Computed values

- strontium fluoride (No. 189): HSE06 calculated E_gap 9.0 eV
- Ca2Cu5N3 (Pmm2): r2SCAN E_f -0.3 eV atom⁻¹
- Li5MgSbTe2 (No. 156), (01-11) slab: r²SCAN+rVV10 γ_surf 0.4 J/m²
- NaTi(CN2)2 (No. 166): r2SCAN (remark: the magnetic order is undecided) magnetic moment 0.1 Bohr magnetons per atom
- V2Fe4ZnSi (No. 123), (312) slab: r2SCAN WF 4.1 eV
- ScMoN2 (No. 186): r2SCAN magnetic moment 0.0 Bohr magnetons per atom
- AlN (Pm-3n): r2SCAN density 2.70 g/cm3, energy relative to the most stable decomposition products 134 meV atom⁻¹, E_coh 5.69 eV atom⁻¹ [lab value: AlN (P63mc): cohesive energy 5.76 eV per atom (heats of formation); AlN (cph, P63mc): density 3.27 g/cm³ (from lattice parameter)]
- Ba3Pb2(BO3)3Cl (No. 20): r2SCAN bulk modulus K 55 GPa
- Bi2VTe5 (P-1): r²SCAN+rVV10 (remark: the magnetic order is undecided) site magnetic moment (max.) 1.74 μ_B, saturation magnetization 0.07 T, unsigned degree of spin polarisation at E_F 6 %, E(lowest non-FM order) − E(FM) 0.0 meV per magnetic atom
- ZrGe7 (No. 166): r2SCAN density 6.09 g/cm3, energy relative to the most stable decomposition products 350 meV atom⁻¹, E_coh 3.99 eV atom⁻¹, electronic DOS g(E_F) 0.44 per eV per atom
- CuBS2 (No. 26): AFQMC on the volume (with the RPA's size correction) V_AFQMC 14.13 Å³/atom, auxiliary-field quantum Monte Carlo correction to the volume 0.0 %, AFQMC bulk modulus 121 GPa
- Sr2CaH6 (No. 62): r2SCAN density 2.97 g/cm3, energy relative to the most stable decomposition products 9 meV atom⁻¹, E_coh 2.84 eV atom⁻¹
- Cs2EuO2 (No. 2): r2SCAN (remark: the magnetic order is undecided) site magnetic moment (max.) 6.20 μ_B, saturation magnetization 0.42 T, unsigned degree of spin polarisation at E_F 83 %, E(lowest non-FM order) − E(FM) 1 meV per magnetic atom
- CoBi3 (No. 13): r²SCAN+rVV10 density 10.34 g/cm3, energy relative to the most stable decomposition products 189 meV atom⁻¹, E_coh 2.97 eV atom⁻¹, electronic DOS g(E_F) 0.53 per eV per atom
- LaBiSnO6 (No. 33): r²SCAN+rVV10 V/N 14 Å³/atom
- Lu2Sc7N9 (No. 148): HSE06 magnetic moment 0.0 Bohr magnetons per atom
- Zr2CrMn2Pd13 (No. 189): r2SCAN (remark: the magnetic order is undecided) magnetic moment 0.2 Bohr magnetons per atom
- Zn4O2NF (No. 63): r2SCAN V/N 13 Å³/atom
- YNi4PSe4 (C2/m): r²SCAN+rVV10 (remark: the magnetic order is undecided) site magnetic moment (max.) 0.17 μ_B, saturation magnetization 0.02 T, unsigned degree of spin polarisation at E_F 10 %, E(lowest non-FM order) − E(FM) 0.0 meV per magnetic atom
- CuZn2FeO4 (No. 164): HSE06 calculated E_gap 1.7 eV
- ordered NaBa2I0.25Br0.75O6 (No. 221): r2SCAN magnetic moment 0.0 Bohr magnetons per atom
- Nb4Fe2Ge (No. 191): PBEsol V/N 15 Å³/atom
- AgAuRu2Se5 (No. 29): r²SCAN+rVV10 E_f -0.3 eV atom⁻¹
- Mg3O2S (No. 59): r²SCAN+rVV10 V/N 12 Å³/atom